Computed values

* PdSbO4(010) surface in No. 65, slab: large: BEEF-vdW, on RPBE's structures BEEF-vdW adsorption energy of OH 1.07 eV, BEEF-vdW adsorption energy of OOH 3.69 eV, BEEF-vdW adsorption energy difference (OH minus OOH) -2.62 eV
* CsLa2AgSe4 in No. 63: DFT (r2SCAN) modulus of rigidity (G) 20 GPa, Young's modulus E 51 GPa
* tetragonal niobium oxyphosphate: DD-r2SCANH with spin-orbit coupling DD-r²SCANH Eg(min. direct) − Eg(fundamental) 0.24 eV
* RbInO2 in No. 61: an optimally tuned hybrid (PBE-based) tuned short-range Fock exchange fraction α 24.9 %, spatial spread of the Wannier orbital on which the hybrid functional is tuned 1.28 Å²